Crystal	Symmetry	Functional	Remark	Result
BaS4Sr3	Pm-3m	PBEsol	-	mh* (harmonic average over directions) 0.530 m0; polycrystalline shear modulus in the Voigt-Reuss-Hill approximation 31.65 GPa; Young's modulus E in the Hill approximation 78.72 GPa; elastic constant C11 116.7 GPa; elastic constant C12 18.39 GPa
BiCd2O6Sb	R-3	LDA	doubtful	mh* (harmonic average over directions) 1.302 m0
silver lanthanum molybdate	I-4	r²SCAN+rVV10	-	mh* (harmonic average over directions) 5.223 m0
Au2Cs3P2Rb	Pm	PBEsol+D3(BJ)	-	mh* (harmonic average over directions) 0.933 m0